Calculations on Ru_4 cluster on the clean GaN(10-10) surface (energetically preferred flat adsorption geometry) with r²SCAN+rVV10 yield a net Bader charge of the cluster of 0.34 e and a μ_spin(cluster), Hirshfeld of 0.1 Bohr magnetons.
With r²SCAN+rVV10, we obtain for a 4-atom Cu cluster on Si(100)-(2×1), with one H on each dimer atom (lowest heaped or upright form) (remark: an atom lies within the surface) a net Bader charge of the cluster of -0.31 e.
Calculations on a 3-atom Ti cluster on hydroxylated α-Al2O3(0001), with 15.3 bridging OH per nm² (lowest form found, including any reaction with the surface) with r²SCAN+rVV10 (remark: it reacts with the surface, and a lower structure may well be missing) yield a net Bader charge of the cluster of 4.94 e, a μ_spin(cluster), Hirshfeld of 0.2 Bohr magnetons and an adhesion energy from a single-point free-cluster reference at the supported geometry (positive if bound) of 13.22 eV.